* amorphous SiO$_{2}$ with 4.1×10¹⁴ OH/cm², tricarbonyl(cycloheptatriene)molybdenum adsorbed on a full inhibitor layer of bis(dimethylamino)dimethylsilane (bound by SiMe2(NMe2)2 + H* → SiC4H12N* + C2H7N; 2.1 per nm²), cell footprint 1.45 nm²: r2SCAN+rVV10 (remark: not checked against measurements; one patch of a glass that a learned potential made; the slab has a lower form) ΔE$_{ads}$ for the molecularly adsorbed state (negative = stable) -0.84 eV